Computed values

one Nb atom on suspended single-layer 1T-HfSe2 with a closest-spaced pair of V_Se, one per face, at the transition state for passing through
functional: r2SCAN+rVV10
remark: the spin state depends on the k-mesh
Hirshfeld-partitioned spin magnetization on Nb: 0.72 μ_B
net spin magnetization: 1 μ_B